First-principles data

ordered AlP₀.₆As₀.₄(100) slab (Imm2, No. 44), 7.9 Å thick / PBE+D3 / electron affinity: 4.40 eV